Simulation summary

The reaction SiHCl(g) + H* → SiH2Cl* (insertion in a surface bond) at a surface Si atom on Si(111) with hydrogen termination (computational cell spanning 1.15 nm^2) was studied in r²SCAN+rVV10, where its length of the new Si-Si bond in the product equals 2.34 Å and its newly formed Si–H bond distance in the final state equals 1.48 Å.

The reaction SiCl2(g) + H* → SiHCl2* (insertion in a surface bond) at a surface Si atom at a step's edge on H-passivated 4H-SiC(000$\bar{1}$) surface with bilayer steps (2.62 nm² simulation cell) was studied in r²SCAN+rVV10, where its Si-Si internuclear distance across the new bond in the optimized product structure equals 2.41 Å and its new Si-H bond length in the product equals 1.48 Å.

Within r²SCAN+rVV10, the reaction SiHCl3(g) → SiHCl2* + Cl* (dissociative adsorption) at the two atoms of one dimer (bare Si and bare Si) on Si$_{0.25}$Ge$_{0.75}$(001)-(2×1) with H background coverage around the reaction site (2.51 nm² simulation cell) (remark: one random arrangement of the alloy) is found to have a Si-Si internuclear distance across the new bond in the optimized product structure of 2.34 Å and a new Cl-Si bond length in the product of 2.08 Å.